DFT results

monoclinic HfO<sub>2</sub>, scandium substitutional on hafnium complexed with a tin substitutional on hafnium (Sc<sub>Hf</sub>–Sn<sub>Hf</sub>), charge 0, spin 1/2, about C1 symmetry, nucleus: O with 3 Hf at 2.04 to 2.19 Å, 2.69 Å from the atom with the most spin / r²SCAN on HSE06 geometries (remark: the sign means little, as η is near 1) / ¹⁷O nuclear quadrupole coupling e²Qq/h: -1.59 MHz
zincblende ZnSe, vacant selenium site (Va<sub>Se</sub>), total spin moment of 0 μB in the +2 charge state and 1 μB in the +1 charge state / DD-r²SCAN (remark: one charge is never the lowest (negative U); one vibration describes it poorly; from an extrapolated curve; such barriers missed their lab check, and real ones can be far lower) / classical electron trapping barrier from configuration-coordinate potential energy curves, defect charge +2 before capture: 0.00 eV / Marcus barrier for conduction-band electron capture by the +2 charge state: 0.01 eV / classical h⁺ capture barrier (CCD curve crossing, q<sub>initial</sub> = +1): 0.23 eV / Marcus hole-capture barrier, q = +1: 0.32 eV
solution equilibrium [Ti(H<sub>2</sub>O)<sub>6</sub>]^3+ + C<sub>6</sub>H<sub>5</sub>O<sub>7</sub>^3- <=> [Ti(C<sub>6</sub>H<sub>6</sub>O<sub>7</sub>)(OH)(H<sub>2</sub>O)<sub>2</sub>] + 3 H<sub>2</sub>O (water as solvent), ligand, in any protonation state: citrate / ωB97M-V/SMD//B3LYP-D4 with 12 explicit outer waters (remark: this method missed its lab check; the method's mean absolute error on like measurements is 2.5 log units) / log10 of the association constant at 25 °C: 15.0 / standard Gibbs free energy of reaction at 25 °C: -85.9 kJ mol⁻¹
process H<sub>2</sub>O + Si(OH)<sub>3</sub>(CH<sub>2</sub>F) → CH<sub>3</sub>F + Si(OH)<sub>4</sub> in the aqueous phase, undissociated species, c = 1 mol/L, pure H2O as implicit solvent only / ωB97M-V/C-PCM//B3LYP-D4 (remark: checked against only a few measurements) / free energy of reaction ΔG<sub>r</sub> (T = 25 °C): -128.2 kJ mol⁻¹
gas-phase ligand substitution of Ga(C<sub>2</sub>H<sub>5</sub>)<sub>3</sub> with SiH<sub>3</sub>N(CH<sub>3</sub>)<sub>2</sub>, giving Ga(N(CH<sub>3</sub>)<sub>2</sub>)(C<sub>2</sub>H<sub>5</sub>)<sub>2</sub> and releasing SiH<sub>3</sub>CH<sub>2</sub>CH<sub>3</sub> / ωB97X-D3(BJ) / ΔS‡(298 K, 1 bar) relative to separated reactants on the singlet surface: -223.6 J/(mol K) / zero-point energy of the singlet transition state relative to the separated reactants: 12.9 kJ mol⁻¹
wurtzite GaN, cadmium substitutional on gallium complexed with interstitial hydrogen (Cd<sub>Ga</sub>–H<sub>i</sub>), charge 0, atom: N with 3 Ga at 1.90 to 1.91 Å and 1 Cd at 2.16 Å, 2.2 Å from the defect / DFT (r2SCAN) / net Bader charge on N in the ground state: -1.58 e / Bader charge difference Δq of N (defective minus pristine crystal): 0.03 e
h-BN [#194], carbon substitutional on nitrogen complexed with a vacant nitrogen site (C<sub>N</sub>–Va<sub>N</sub>), at the measured lattice, charge +1, spin 1/2, about Cs symmetry, nucleus: B with 1 N at 1.41 Å and 1 C at 1.51 Å, 1.51 Å from the atom with the most spin / PBEsol on HSE06 geometries / isotropic component of the boron-11 hyperfine interaction: -16.0 MHz / b(¹¹B) (A∥ = a + 2b): -2.68 MHz / ¹¹B quadrupolar coupling constant C<sub>Q</sub>: -3.75 MHz / Voronoi spin population of the atom: 0.060 electrons
H<sub>2</sub>* → 2 H* on Si-terminated Mo<sub>3</sub>Si(110) with 8.9 Cl atoms per nm² preadsorbed, surface cell area 1.35 nm² / RPBE//rev-vdW-DF2 (remark: not checked against measurements) / ΔE<sub>r</sub> (each adsorbed species calculated separately): -0.23 eV
gas-phase dissociative electron attachment e⁻ + GaCl2(hfac) → GaCl(hfac)⁻ + Cl, hfac: hexafluoroacetylacetonato / B2GP-PLYP-D3(BJ)//ωB97X-D3(BJ) (remark: not checked against measurements) / thermochemical threshold E<sub>th</sub>(0 K): 1.26 eV
A-type La<sub>2</sub>O<sub>3</sub>, zirconium substitutional on lanthanum complexed with a vacant oxygen site (Zr<sub>La</sub>–Va<sub>O</sub>), charge +2, spin 1/2, on the O site with 4 La at a mean 2.39 Å, about C3v symmetry, nucleus: La with 7 O at 2.35 to 2.79 Å, 3.72 Å from the atom with the most spin / PBEsol on HSE06 geometries / Voronoi spin population of the atom: 0.036 electrons
amorphous Ga-Zn oxide (Ga:Zn = 2:1), Ga atom (neighbours O at 1.83, 1.86 and 1.87 Å; H at 1.57 Å; nearest metal Ga at 2.98 Å; 1.57 Å from the defect) at an O vacancy holding one H (charge -1; as H on metal; the missing O was bonded to 2 Ga and 1 Zn; nearest metals Ga at 1.7 Å, Zn at 2.0 Å, Ga at 2.5 Å, Zn at 3.0 Å and Ga at 3.1 Å) / HSE06 ΔSCF on r²SCAN geometries (remark: not checked against measurements; a learned potential made the glass; metals trap two of the electrons; without the cell's charged background, about 0.2 eV higher per unit of positive charge) / core-electron binding energy shift ΔCEBE of Ga 2p from the Ga mean in the defect-free film: -0.11 eV
a shorted capacitor of polar (Pca21) Hf0.5Zr0.5O2 (001) between O-ended IrO2(100) electrodes, 8 cation planes thick, ordered alloy, rutile IrO2 strained to fit the film, abrupt single-domain model, polarization counted from cubic fluorite, with 1/2 N added for each outermost cation at its top interface, at the top electrode / PBEsol with a finer k-mesh on r²SCAN+rVV10 geometries (remark: the same calculation in r2SCAN+rVV10 missed its lab check; an electrode reconstructed; includes any change in the interface's bonding) / change in electron Schottky barrier height on polarization reversal (P away from minus toward the electrode): 0.20 eV